Within r²SCAN+U, La3NiAl2O9 [P321] is found to have a theoretical bandgap of 0.00 eV. GaCd$_{2}$AgS$_{4}$ [I$\bar{4}$2m, No. 121] was studied in HSE06, where its theoretical bandgap equals 2.10 eV. Experiment gives GaCd2AgS4 (orthorhombic) an optical gap of 2.15 eV (300 K, n-type). Within HSE06, C$_{15}$H$_{15}$FN$_{2}$O$_{3}$ [P$\bar{1}$, No. 2] is found to have a theoretical bandgap of 4.22 eV. Gd$_{5}$O$_{10}$Te$_{2}$Cl$_{3}$ [C2/m, No. 12] was studied in HSE06, where its theoretical bandgap equals 4.83 eV.